Computed values

With r2SCAN+SOC, we obtain for Pt2Tl3 in P-3m1 an enthalpy of formation of -0.03 eV atom⁻¹.

Calculations on PbMgSe2 in R-3m (P-1 order with 50% unlike pairs) with GAM (remark: doubtful: it includes the strain energy of another functional's geometry) yield an enthalpy of formation of -0.50 eV atom⁻¹.

Calculations on Sc2Sb2Se3Te3 in #44 with DFT (r2SCAN) yield an enthalpy of formation of -0.67 eV atom⁻¹.

Calculations on SrTiNiAs2 in #5 with DFT (r2SCAN) yield an enthalpy of formation of -0.92 eV atom⁻¹.

With SevenNet-0 (machine-learned potential), we obtain for Hg2Zn5S7 in #119 an enthalpy of formation of -0.60 eV atom⁻¹.

With hybrid DFT (HSE06), we obtain for Pd3Zn2In in #123 (remark: doubtful: it includes the strain energy of another functional's geometry) an enthalpy of formation of -0.70 eV atom⁻¹.

With AM05, we obtain for ZrAuAl in Imma an enthalpy of formation of -0.60 eV atom⁻¹.

With MACE-MPA-0 (machine-learned potential), we obtain for Sr2HgPBi in #11 an enthalpy of formation of -0.77 eV atom⁻¹.

Calculations on Lu2Cu2S5 in #84 with DFT (PBEsol) yield an enthalpy of formation of -1.07 eV atom⁻¹.

With MS2, we obtain for W2Nb2CN in #156 (remark: doubtful: it includes the strain energy of another functional's geometry) an enthalpy of formation of -0.30 eV atom⁻¹.

With hybrid DFT (HSE06), we obtain for Co2NiIn2 in R3m an enthalpy of formation of -0.07 eV atom⁻¹.

With DFT (PBEsol), we obtain for Sr2HfSe4 in #11 an enthalpy of formation of -1.63 eV atom⁻¹.